DFT-r2SCAN run on a-InGaZnO (In:Ga:Zn = 2:3:1), O atom (bonded to 2 In and 2 Ga; 3.11 Å from the defect) at an O vacancy (charge +2; the missing O was bonded to 2 In and 2 Zn; nearest metals In at 1.8 Å, Zn at 2.0 Å, Zn at 2.3 Å, In at 3.0 Å and Ga at 3.3 Å) (remark: not checked against measurements; a learned potential made the glass; without the cell's charged background, about 0.2 eV higher per unit of positive charge; with the core hole its sign may differ) finished: initial-state O 1s core-level binding energy shift relative to the O average in the defect-free film = 0.22 eV, initial-state O 1s core-level shift (CLS) from the same atom's binding energy in the pristine structure = -0.01 eV
RPBE//rev-vdW-DF2 run on Al(acac)(CH3)2 adsorbed on Al/Cu-terminated θ-CuAl2(101), acac: acetylacetonate (remark: the same calculation in rev-vdW-DF2 missed its lab check) finished: chemisorption or physisorption energy (negative if bound) = 0.66 eV, formation energy relative to Al(s), CH4(g), H2O(g) and H2(g) = 6.45 eV
DFT-HSE06 run on beta-Ga2O3 (space group C2/m), Fe on Ga's site next to Ge on Ga's site, in its lowest form at each charge (remark: the pair may not be bound; the supercell may bias an open shell's anisotropy; not checked against measurements) finished: lowest eigenvalue of the elastic dipole tensor in charge state +2, with the Fermi level at the VBM (positive for lattice expansion) = -3.7 eV, intermediate principal double-force moment of the defect (elastic dipole, positive = expansive), charge +2, Fermi level at the top of the valence band = -3.2 eV, most positive principal value of the elastic dipole tensor for charge state +2, Fermi level pinned at the VBM (positive for an expansive defect) = 2.8 eV
HSE06 ΔSCF on r2SCAN+rVV10 geometries run on low-cristobalite SiO2 (101) facet terminated by single silanols at 4.9/nm², C atom (in C7H17HfN2O2; bonded to 2 H, N and C; one of 2 alike) of the adsorbed product of the step O-Hf(NEtMe)3* + HCOOH → O-Hf(NEtMe)2(O2CH)* + HNEtMe (earlier: Hf(NEtMe)4 binds at O-H and loses NEtMe as HNEtMe), adsorption density 0.61 nm⁻² (remark: not checked against measurements; the product may have lower forms) finished: XPS chemical shift of C 1s vs. C bonded to 2 H, N and C in Hf(NEtMe)4(g) = 0.02 eV
PBEsol on r2SCAN geometries run on one-layer-thick 2D MoS2, one impact of a neutral 25 eV Xe atom, incident along the normal, aimed at a point 0.1 Å from the highest Mo atom, on a line that passes 1.77 Å from S at the top and 1.80 Å from S at the top, slab at 0 K, at the moment of the greatest force on the projectile (remark: not checked against measurements; one trajectory, not a mean) finished: PE vs. resting slab + distant projectile = 9.64 eV
DFT-r2SCAN run on Mo substituted on the Co sublattice at the Si-terminated CoSi2(111) ‖ Ta-terminated WC-type TaN(0001) coincidence interface, most stable solute position, Γ = 1/0.86 atoms/nm², 7:12 interface supercell, twisted by 10.9°, TaN lattice strained -2.2% and -2.2% (remark: an idealized interface, with no sites tried inside the TaN) finished: shortest Mo-Si distance from the solute = 2.45 Å, shortest Mo-Ta distance from the solute = 2.73 Å, shortest Mo-Co distance from the solute = 3.20 Å, net Bader charge of the Mo solute = 0.08 e, V_Voronoi of the Mo solute = 14.8 Å3
r2SCAN+rVV10 run on hydroxylated alpha-Al2O3 (0001) carrying 15.3 × 10¹⁴ bridging OH/cm², band of the antisymmetric Ru-C stretch of CH bonded to two C and Ru (2 modes per cell) at the reacting site after the step O-H* + RuCp2 → O-Ru(C5H5)* + CpH, supercell cross-section 1.4 nm² (remark: such values missed their lab check in r2SCAN+rVV10; the product may have lower forms; less sure, as it couples to atoms that were held) finished: ω_harm (intensity-weighted mean) = 451 cm^-1, harmonic wavenumber with deuterium substituted for hydrogen = 428 cm^-1
harmonic transition-state theory on RPBE//rev-vdW-DF2 run on bond scission in Rh(CH2CHCH2)3* to give Rh(CH2CHCH2)2* and CH2CHCH2* on Rh(111) with a pre-existing CO adlayer of density 7.6 nm⁻², cell cross-section 1.57 nm^2 (remark: an adsorbed state may be short-lived; the path may rise further; only an estimate, as no saddle converged; may be too fast, as any rise to the separated fragments isn't counted; the reactant is unbound in this method, so this means little) finished: lg(k_fwd/s⁻¹) at 200 °C = 7.7, lg(k_fwd/s⁻¹) at 300 °C = 8.6, lg(k_fwd/s⁻¹) at 400 °C = 9.2
r2SCAN+rVV10 run on am-HfO2 with a surface F concentration of 6.7 at./nm², surface Hf atom (bonded to 5 O and F, and to F of the adsorbate; 3.2 Å below the adsorbate-free surface's top heavy atom; one of 2 alike) beside reacted XeF2 (split into Xe (with no bond to the surface) and 2 × F (on Hf)), adsorption density 0.84 nm⁻² (remark: one small patch, and a learned potential made the glass; the surface is metastable, as it has a lower form; other products may be lower) finished: length of the shortest hafnium–oxygen bond = 2.04 Å, longest Hf-O bond distance = 2.75 Å, bond length d(Hf-F) = 2.14 Å, Hf(surface)-F(adsorbate) bond distance = 1.93 Å
DD-r2SCAN run on monoclinic ZrO2 (space group P21/c), Sr on Zr's site next to Ta on Zr's site, in its lowest form at each charge (remark: not checked against measurements) finished: relaxation volume ΔV_rel of the -2 charge state, Fermi energy at the valence band edge = 11.6 Å3, trace of the relaxation volume tensor for q = -2, E_F at the CBM = 11.0 Å3
optB88-vdW on rev-vdW-DF2 geometries run on uncovered (10-10) surface of hexagonal wurtzite-type ZnO, ordered monolayer of the carboxylic acid C5H10O2 (R-COOH → RCOO* + H*, R = butyl, H* on a surface anion), 3.98 molecules per square nanometre, with 2 in the computational cell (remark: this kind of calculation missed its lab check; such changes were mostly too negative) finished: coating-induced vacuum level shift without band bending = -0.55 eV
r2SCAN with semicore states run on amorphous In-Ga-Zn oxide (In:Ga:Zn = 4:1:1), O atom (bonded to 4 In at 2.06 to 2.25 Å), defect-free, quenched sample 6 (remark: such values missed their lab check; a learned potential made the glass) finished: C_Q (e²qQ/h) of ¹⁷O = 2.13 MHz